Simulation summary

transition-state theory on PBEsol predicts that a single Mn adatom on uncoated GaN(101̄0) (remark: the same calculation in r2SCAN+rVV10 missed its lab check on barriers; a lower route may have been missed; the prefactor is assumed, and may be tenfold off) has a per-path rate constant for hopping in the direction with the second-lowest barrier at 25 °C of 3.3e-13 s⁻¹, a per-path rate constant for hopping in the direction with the second-lowest barrier at 100 °C of 5e-08 s⁻¹, a per-path rate constant for hopping in the direction with the second-lowest barrier at 250 °C of 0.043 s⁻¹ and a per-path rate constant for hopping in the direction with the second-lowest barrier at 400 °C of 90 s⁻¹.
transition-state theory on PBEsol with r2SCAN+rVV10's prefactor gives a single Rh adatom on uncoated AlN(101̄0) (remark: the same calculation in r2SCAN+rVV10 missed its lab check on barriers) a per-path rate constant for hopping in the direction with the second-lowest barrier at 25 °C of 7.5e-11 s⁻¹, a per-path rate constant for hopping in the direction with the second-lowest barrier at 100 °C of 2.5e-06 s⁻¹, a per-path rate constant for hopping in the direction with the second-lowest barrier at 250 °C of 0.36 s⁻¹ and a per-path rate constant for hopping in the direction with the second-lowest barrier at 400 °C of 260 s⁻¹.
transition-state theory on r2SCAN+rVV10 predicts that isolated Ir(ads) on biaxially strained Cu(110) (ε = −1.5%, compressive) (remark: not checked against measurements; a lower route may have been missed; the adatom is metastable, as it's lower once it enters or rearranges the surface) has a per-path rate constant for hopping in the direction with the second-lowest barrier at 25 °C of 1.2e-28 s⁻¹, a per-path rate constant for hopping in the direction with the second-lowest barrier at 100 °C of 1.7e-20 s⁻¹, a per-path rate constant for hopping in the direction with the second-lowest barrier at 250 °C of 3.2e-11 s⁻¹ and a per-path rate constant for hopping in the direction with the second-lowest barrier at 400 °C of 4.6e-06 s⁻¹.
transition-state theory on rev-vdW-DF2 with r2SCAN+rVV10's prefactor gives a single Al adatom on Si(100)-(2×1), with one H on each dimer atom (remark: the same calculation in r2SCAN+rVV10 missed its lab check on barriers) a per-path rate constant for hopping in the direction with the second-lowest barrier at 25 °C of 2.7e+07 s⁻¹, a per-path rate constant for hopping in the direction with the second-lowest barrier at 100 °C of 2.7e+08 s⁻¹, a per-path rate constant for hopping in the direction with the second-lowest barrier at 250 °C of 3.8e+09 s⁻¹ and a per-path rate constant for hopping in the direction with the second-lowest barrier at 400 °C of 1.6e+10 s⁻¹.
transition-state theory on PBEsol predicts that Cu/Mo(100) (single adatom) (remark: the same calculation in r2SCAN+rVV10 missed its lab check on barriers) has a per-path rate constant for hopping in the direction with the second-lowest barrier at 25 °C of 0.0061 s⁻¹, a per-path rate constant for hopping in the direction with the second-lowest barrier at 100 °C of 6.0 s⁻¹, a per-path rate constant for hopping in the direction with the second-lowest barrier at 250 °C of 15000 s⁻¹ and a per-path rate constant for hopping in the direction with the second-lowest barrier at 400 °C of 1.2e+06 s⁻¹.